Simulation summary

According to PET-OMAD-S (machine-learned potential), Rb₂TiBr₄Cl₂ (No. 139) has a formation energy of -1.70 eV per atom.
At the MACE-MPA-0 (machine-learned potential) level, Ta₂Nb₃ (No. 69) shows a formation energy of 0.00 eV per atom.
According to r²SCAN, MgPd2O3 (Immm) has a formation energy of -1.02 eV per atom.
At the OFR2 level, Ti₅MoSi₂ (No. 115) (remark: doubtful: it includes the strain energy of another functional's geometry) shows a formation energy of -0.45 eV per atom.
At the PBEsol level, HfZr₂C (No. 15) shows a formation energy of -0.44 eV per atom.
At the LDA level, VWPd₂ (No. 65) shows a formation energy of -0.09 eV per atom.
According to PET-MAD-S 1.6 (machine-learned potential), Al₅Sn (No. 65) has a formation energy of 0.13 eV per atom.
At the PET-MAD-S 1.6+D3(BJ) (machine-learned potential) level, CsMg₄PAs₂ (No. 123) shows a formation energy of -0.84 eV per atom.
According to optB86b-vdW, Pt₄Cu (No. 87) has a formation energy of -0.07 eV per atom.
According to WC, NaLaAuBi (F-43m) has a formation energy of -0.65 eV per atom.
According to r²SCAN, BaAg₂Si₂ (No. 139) has a formation energy of -0.27 eV per atom.
At the PBEsol level, GaB2NSb2 (P3m1) shows a formation energy of 0.16 eV per atom.